DFT results

Within r2SCAN, the MnFe2Co3 (010) surface (Cmmm) (6.0 Å film) is found to have a calculated band gap of 0.0 eV.